Simulation summary

Compound & Symmetry & Case & Method & Remark & Result \\
\hline
MnFe4Pt4Ni & P4mm & - & MS-B86bl & not the ground state & average DOS within approximately ±0.4 eV of the Fermi level 0.666 states/eV per atom; spin polarisation in the vicinity of the Fermi level -45.18 %; max. atomic spin moment m_s 3.761 Bohr magnetons \\
AgCuAl2Te4 & I-42m & (1 0 0) facet, 12.1 Å thick film & PBEsol+D3(BJ) & doubtful: it includes the strain energy of another functional's geometry & E_surf 1.16 J m-2 \\
Zr10Ga3Bi3 & P-62m & neutral Ga-on-Zr antisite (next to 3 Bi, 2 Ga and 10 Zr), 32-atom cell & PBEsol & - & average DOS within approximately ±0.4 eV of the Fermi level 0.693 states/eV per atom \\
Mg2HfCu9 & R-3m & Pt(Cu) (site 1 of 3), 1/36 substitution & r2SCAN & doubtful: it includes the strain energy of another functional's geometry & ΔE_sub -1.20 eV \\
Zr8C4O & P-4m2 & V(C)^{0} (site 3 of 3), supercell size: 26 atoms & optPBE-vdW & - & average DOS within approximately ±0.4 eV of the Fermi level 0.637 states/eV per atom \\
Ti3Mo2 & R-3m & (0001) facet, 4.6 Å thick film & PBEsol & - & E_surf 2.36 J m-2 \\
La2Rh3Ge & R-3m & As substituting for Ge, 1 in 4 & optB88-vdW & doubtful: it includes the strain energy of another functional's geometry & ΔE_sub -0.20 eV \\
MgZrCo2 & Fm-3m & - & r2SCAN+rVV10 & - & average DOS within approximately ±0.2 eV of the Fermi level 0.290 states/eV per atom; avg. Fermi velocity v_F 3.350 10⁵ m/s \\
PdAuAg6 & P-6m2 & Au(Ag)^{0} (site 1 of 2), 24-atom host supercell, chemical potentials taken from the elemental phases & r2SCAN+SOC & doubtful: it includes the strain energy of another functional's geometry & defect formation enthalpy ΔH_f -0.14 eV \\
TiTaWAl & F-43m & - & PET-OMat-S (machine-learned potential) & without LO-TO splitting & ω_max(Γ) 312 cm^-1 \\
BaZnOS & Pca21 & (100) surface, 6.2 Å film & HSEsol & - & ionization potential (IP) 4.86 eV \\
Zr3IrGa5 & P31m & Al(Ga) (12-fold site), 1/15 substitution & PBEsol & - & average DOS within approximately ±0.4 eV of the Fermi level 0.436 states/eV per atom \\